Simulation summary

crystal, space group, system, method, remark, result
AuSb(110) slab, "Fm3̄m, No. 225", t_film = 6.0 Å, GGA-PBEsol, doubtful, electron work function 4.54 eV
TiWSi, "Pnma, No. 62", -, r²SCAN, -, average DOS within approximately ±0.4 eV of the Fermi level 0.438 states/eV per atom
ordered Mg₀.₃₇₅Cd₀.₆₂₅S, "R3m, No. 160", "neutral missing Mg atom (site 2 of 3), 48-atom supercell", GGA-PBEsol, "doubtful: the moment doesn't fit the electron count, so bands are partly filled on this k-mesh", total magnetic moment per cell 1.558 Bohr magnetons; largest local spin magnetic moment μ_spin 0.221 Bohr magnetons
Mg₃ScZn₈, "P3m1, No. 156", "neutral Mg-on-Zn antisite defect (site 2 of 4), 36-atom supercell", HISS, -, average DOS within approximately ±0.4 eV of the Fermi level 0.271 states/eV per atom